First-principles data

| Formula | Space group | Case | Functional | Theoretical ε(lowest unoccupied) − ε(highest occupied) [eV] |
|---|---|---|---|---|
| GeS<sub>2</sub> | P4<sub>2</sub>/nmc | Ta atom occupying a Ge lattice site (TaGe), substituted fraction x = 1/8 | HISS | 0.000 |